DFT results

Q: What does r2SCAN molecular dynamics give for the recoil ejection of SiBr from the surface of H-passivated Si(111) (one H per top-layer Si) after substitution of Br for H at 7.8 nm⁻² (one run with SiBr recoiling as a unit at an initial 16.16 eV along the outward normal, bound to the surface by 3 Si–Si bonds, its Si starting 2.23 Å below the uppermost atom, 1.15 nm² supercell at 0 K)?
A: The pull-back force on SiBr at 81.03 fs is 1.13 eV/Å, the pull-back force on SiBr at 95.47 fs is 0.66 eV/Å and the pull-back force on SiBr at 110.36 fs is 0.36 eV/Å.